Calculated properties

- Ta₂MnS₄Se₂ (P3m1), zirconium substituting for tantalum (site 1 of 2), 1 in 8: MS-PBEl (remark: not the ground state; doubtful: it includes the strain energy of another functional's geometry) substitution energy -0.91 eV
- Ti₂N (P3̄m1), carbon substituting for nitrogen, 1 in 9: r²SCAN+D3(BJ)-ATM substitution energy 2.15 eV
- Ga₆SbAs₅ (P31m), silicon substituting for gallium (site 2 of 3), 1 in 18: PET-OMat-S (machine-learned potential) substitution energy 0.98 eV
- TiWCo4 (P-6m2), Hf substituting for Ti, 1 in 6: GGA-PBEsol substitution energy -0.04 eV